Crystal & System & Method & Remark & Result \\
\hline
amorphous mixed oxide of indium, gallium and zinc in the atomic proportions 3:1:2 & O atom (bonded to 4 In at 2.10 to 2.40 Å), defect-free, quenched sample 7 & LAK on r2SCAN geometries & such values missed their lab check; a learned potential made the glass & C_Q (e²qQ/h) of ¹⁷O -1.65 MHz \\
amorphous InGaZnO4 (cooled at 270 K/ps) & O atom (bonded to 1 Ga and 3 Zn at 1.83 to 2.24 Å), defect-free, quenched sample 3 & r²SCAN & such values missed their lab check; a learned potential made the glass & C_Q (e²qQ/h) of ¹⁷O -3.08 MHz; asymmetry parameter of the nuclear quadrupole interaction 0.84 \\